DFT results

transition-state theory on optB88-vdW//r²SCAN+rVV10 gives the reaction O-H* + SiH3(nBu) → O-SiH2(nBu)* + H2 (SiH3(nBu) = butylsilane) on amorphous HfO2 with 6.7 OH per nm² (1.19 nm² cell, gas at 10 Pa) (remark: not checked against measurements; one patch of a glass that a learned potential made) a log10 of the first-order rate constant for desorption of the gaseous product in s⁻¹ at 250 °C of 13.0.